Calculated properties

## SiO2(0001) (α-quartz, 9.7 geminal SiOH/nm²), etch step (*O)Si(OH)3 + H2O(g) → *OH + Si(OH)4(g) (H2O breaking the last Si-O back bond; once the site has reacted with 1 H2O), 1.44 nm² cell
HSE06-D3(BJ)//r²SCAN+rVV10 with a CCSD(T) cluster correction results
remark: not checked against measurements; a better way to the gas may need less
E_des of the gaseous product: 1.42 eV

## Ge(100)-(2×1) slab fully Cl-capped at the dimers, one Cl per dimer atom, etch step (*Ge)GeCl3 + *Ge-Cl → *Ge-*Ge + GeCl4(g), where the two that stay were already bonded before the step (GeCl4 leaving, with a neighbour's Cl; once the site has reacted with 2 Cl2), 1.28 nm² cell
rev-vdW-DF2//r²SCAN+rVV10 results
remark: r2SCAN+rVV10 missed its lab check on desorption; includes a rearrangement after desorption; includes the strain of a crowded layer
energy change on desorption of the gaseous product: -0.24 eV

## W(110) with 0.9×10¹⁴ Cl/cm² on its terrace, etch step *WCl4 + *Cl → WCl5(g) (the W is an adatom, and takes Cl from the terrace), 1.13 nm² cell
r²SCAN+rVV10 results
remark: not checked against measurements; its electronic state is in doubt; the open-shell product is less sure
product desorption energy, starting from its lowest-energy adsorption mode found: 6.13 eV

## hydroxylated monoclinic HfO2(-111), with 2.3 terminal OH and 2.3 bridging OH per nm², reaction O-H* + Hf(NMe2)4 → O-Hf(NMe2)3* + HNMe2 (first ligand exchange), 1.31 nm² cell
r²SCAN+rVV10 results
remark: not checked against measurements; includes a rearrangement after desorption
ΔE_des of the gaseous product: -0.12 eV

## amorphous Al2O3 with 7.2 F per nm², etch step *AlF2 + *O + HF(g) + H2O(g) → *AlF2-F + *O-H + H2O(g) (HF splitting its H-F bond over AlF2 and O, with H2O as the proton's relay), at a site with one Al that starts bonded to F at 1.65, F at 1.72, O at 1.79 and O at 1.82 Å, 1.11 nm² cell
RPBE//r²SCAN+rVV10 results
remark: not checked against measurements; a better way to the gas may need less; one patch of a glass that a learned potential made; one site of one small amorphous model; other bonds change too; the surface is metastable, as it has a lower form
E_des of the gaseous product: 0.16 eV

## Si0.5Ge0.5(100)-(2×1), with one H on each dimer atom, etch step (*Ge)2(*SiH)GeH + Br(g) → (*Ge)2(*SiH)Ge• + HBr(g) (Br• taking H), 1.22 nm² cell
HSE06-D3(BJ)//r²SCAN+rVV10 with a CCSD(T) cluster correction results
remark: not checked against measurements; one random arrangement of the alloy
E_des of the gaseous product: 0.19 eV

## Cl-covered Si(110), reaction GeH4(g) + Cl* → GeH3* + HCl(g) (exchange with a surface group; the two bonds swap partners) at a surface Si atom, 1.25 nm² cell
ωB97M-V//r²SCAN+rVV10 with a CCSD(T) cluster correction results
remark: not checked against measurements; includes a rearrangement after desorption; includes the strain of a crowded layer
ΔE_des of the gaseous product: -2.36 eV

## Mo(110) with 5.4×10¹⁴ Cl/cm² on its terrace, etch step *MoO2Cl + *Cl → MoO2Cl2(g) (the Mo is an adatom, and takes Cl from the terrace), 1.12 nm² cell
RPBE//r²SCAN+rVV10 results
remark: not checked against measurements
energy change on desorption of the gaseous product: 2.25 eV

## InP(001) 2×2 surface under H coverage, reaction Ga(C2H5)3(g) + H* → Ga(C2H5)2* + C2H6(g) (exchange with a surface group; the molecule's C atom bonds to the surface group's H atom, and the rest of the molecule stays on the surface) at a surface P atom, one H on each dimer, 1.39 nm² cell
rev-vdW-DF2//r²SCAN+rVV10 results
remark: not checked against measurements; includes a rearrangement after desorption
ΔE_des of the gaseous product: -0.14 eV

## otherwise clean Si(001)-2×1 with one Ga atom substituted at the nearest equivalent top-layer site that is not bonded to the site, reaction H* + H* → H2(g) (recombinative desorption) at neighbouring atoms of two dimers in one row (Si-H and Si-H), 2.36 nm² cell
r²SCAN+rVV10 results
remark: not checked against measurements; a bare dimer is flat rather than buckled in some state; includes a rearrangement after desorption
ΔE_des of the gaseous product: -0.18 eV

## NiAl(110) with a terrace F coverage of 1.1 nm⁻², etch step *AlF2 + *F → AlF3(g) (the Al is an adatom, and takes F from the terrace), 0.92 nm² cell
r²SCAN+rVV10 results
remark: not checked against measurements
energy change on desorption of the gaseous product: 1.49 eV
product desorption energy, starting from its lowest-energy adsorption mode found: 2.18 eV

## Nb(110) with 4.9×10¹⁴ Cl/cm² on its terrace, etch step *NbO + *Cl → NbOCl(g) (the Nb is an adatom, and takes Cl from the terrace), 1.23 nm² cell
RPBE//r²SCAN+rVV10 results
remark: not checked against measurements; the open-shell product is less sure
energy change on desorption of the gaseous product: 3.72 eV

## amorphous-phase AlOF, ligand transfer F* + Hacac → acac* + HF, which hands acac to a top Al atom (originally bonded to 4 F and 2 O), 1.39 nm² cell
ωB97M-V//r²SCAN+rVV10 results
remark: not checked against measurements; includes a rearrangement after desorption; one site of one small amorphous model; other bonds change too; the product has a lower form; the starting site has a lower form
energy change on desorption of the gaseous product: -0.36 eV

## otherwise clean Si(001)-2×1, with one As atom in the nearest like top site that isn't bonded to the site, reaction H* + H* → H2(g) (recombinative desorption) at neighbouring atoms of two dimers in one row (Si-H and Si-H), 2.36 nm² cell
RPBE//r²SCAN+rVV10 results
remark: not checked against measurements; a bare dimer is flat rather than buckled in some state; includes a rearrangement after desorption
ΔE_des of the gaseous product: -0.46 eV

## 4H-SiC(0001) with all other surface sites terminated by H, reaction CH3* + H* → CH4(g) (recombinative desorption) at two neighbouring top atoms (Si-CH3 and Si-H), 0.98 nm² cell
HSE06-D3(BJ)//r²SCAN+rVV10 results
remark: not checked against measurements; includes a rearrangement after desorption
energy required to desorb the gaseous product: -0.18 eV

## Si3N4 (amorphous, surface F: 4.3 nm⁻², surface NH: 4.3 nm⁻²), etch step (*N)3SiF + HF(g) + H2O(g) → (*N)2SiF2 + *NH + H2O(g) (HF breaking the Si-N back bond, with H2O as the proton's relay), at the Si that starts bonded to F at 1.58, N at 1.73, N at 1.77 and N at 1.80 Å, whose 1.77 Å bond breaks, 1.16 nm² cell
RPBE//r²SCAN+rVV10 results
remark: not checked against measurements; a better way to the gas may need less; its edge-sharing tetrahedra may be unusually reactive; one patch of a glass that a learned potential made; one site of one small amorphous model; the surface is metastable, as it has a lower form
E_des of the gaseous product: 0.13 eV

## F/H-terminated AlN(10-10) (one F per surface Al, one H per surface N), etch step *AlF + *NH + HF(g) + HF(g) → *AlF-F + *NH-H + HF(g) (HF splitting its H-F bond over AlF and NH, with a second HF as the proton's relay), 0.93 nm² cell
r²SCAN+rVV10 results
remark: not checked against measurements; a better way to the gas may need less
E_des of the gaseous product: 0.65 eV

## Ru(0001) with 4.0 F per nm² on its terrace, etch step *RuF4 + *F → RuF5(g) (the Ru is an adatom, and takes F from the terrace), 1.01 nm² cell
rev-vdW-DF2//r²SCAN+rVV10 results
remark: not checked against measurements; the open-shell product is less sure
energy change on desorption of the gaseous product: 4.23 eV
product desorption energy, starting from its lowest-energy adsorption mode found: 4.30 eV

## (0001) surface of GaN with hydrogen coverage outside the reaction site and a single magnesium atom in the nearest like top-layer position not bonded to that site, reaction CH3* + H* → CH4(g) (recombinative desorption) at two neighbouring top atoms (Ga-CH3 and Ga-H), H on three top atoms in four, 1.05 nm² cell
RPBE//r²SCAN+rVV10 results
remark: not checked against measurements; the surface rearranged as it relaxed
ΔE_des of the gaseous product: -0.18 eV

## β-ZrF4(100), ligand transfer F* + BCl3 → Cl* + BFCl2, which hands Cl to a top Zr atom (originally bonded to 6 F; already with 2 Cl in place of as many F), 1.54 nm² cell
r²SCAN+rVV10 results
remark: not checked against measurements; includes a rearrangement after desorption; other bonds change too
energy change on desorption of the gaseous product: -0.58 eV

## GaAs(110), with one OH on each top Ga and one H on each top As, etch step *Ga + *AsH2 + HF(g) → *Ga-F + AsH3(g) (HF turning AsH2 into AsH3; once the site has reacted with 1 HF), 1.35 nm² cell
RPBE//r²SCAN+rVV10 results
remark: not checked against measurements; a surface atom is also pulled from its site; includes a rearrangement after desorption; the surface is metastable, as it has a lower form
energy change on desorption of the gaseous product: -1.08 eV

## bare TiO2-terminated tetragonal SrTiO3(001), etch step *OH + *OH → *O + H2O(g) (H2O forming from OH and a neighbouring OH; once the site has reacted with 2 HBr), 1.21 nm² cell
r²SCAN+rVV10 results
remark: not checked against measurements; a better way to the gas may need less
energy change on desorption of the gaseous product: 1.35 eV

## bare monoclinic ZrO2(001), etch step *Zr + *OH + HF(g) → *Zr-F + H2O(g) (HF turning OH into H2O; once the site has reacted with 1 HF), 1.07 nm² cell
RPBE//r²SCAN+rVV10 results
remark: not checked against measurements; a better way to the gas may need less; the surface is metastable, as it has a lower form
energy change on desorption of the gaseous product: 0.98 eV

## otherwise clean Si(001)-2×1 with one Sn atom substituted at the nearest equivalent top-layer site that is not bonded to the site, reaction H* + H* → H2(g) (recombinative desorption) at neighbouring atoms of two dimers in one row (Si-H and Si-H), 2.36 nm² cell
HSE06-D3(BJ)//r²SCAN+rVV10 results
remark: not checked against measurements; a bare dimer is flat rather than buckled in some state; includes a rearrangement after desorption
ΔE_des of the gaseous product: -0.28 eV